| Formula | Case | Functional | Smallest bond length between H of the adsorbate and Ru of the surface [Å] |
|---|---|---|---|
| H adatom on PF3-precovered, Al-terminated RuAl(100) (1.9 PF3 per nm²) | lateral cell area: 1.07 nm² | rev-vdW-DF2 | 1.66 |